Computed values

At the transition-state theory on rev-vdW-DF2//r²SCAN+rVV10 (no better than guessing on published processes) level, the initial uptake of bis(ethylcyclopentadienyl)ruthenium after the inhibitor bis(dimethylamino)dimethylsilane (100 Pa; a layer with a one-molecule gap in each cell wherever it stays, which leaves SiOCH with none) on amorphous WO3 with 4.1 OH per nm² (a model of tungsten's native oxide) versus methylated amorphous SiO2 (a model of SiOCH), with 2.8 Si-CH3 and 1.4 OH per nm² (at 10 Pa precursor) (remark: this method missed its lab check on sticking probabilities; first steps on ideal surfaces, not a film's selectivity; one patch of a glass that a learned potential made; the limits are for a further step that takes 1 s or no time; the slab may have a lower form; this approach missed its lab check on selectivity; uptake on SiOCH may be too high; uptake on oxidised W is rough) shows a lower bound on log₁₀(r_W,ox/r_SiOCH) for oxidized W at 150 °C of 1.1 and an upper estimate of the log10 relative uptake rate, surface-oxidized W versus SiOCH, at 150 °C of 4.1.